First-principles data

- a-InGaZnO<sub>4</sub> (6.9 OH/nm²), band of the Al-O stretch of OH bonded to Al and In (2 modes per cell) at the reacting site before the step O-H* + O-AlMe2* → (O)2AlMe* + CH4 (earlier: AlMe3 monomer binds at O-H and loses Me as CH4), 1.2 nm² cell: rev-vdW-DF2 (remark: such values missed their lab check in r2SCAN+rVV10; one small patch, and a learned potential made the glass) harmonic wavenumber (intensity-weighted mean) 499 cm-1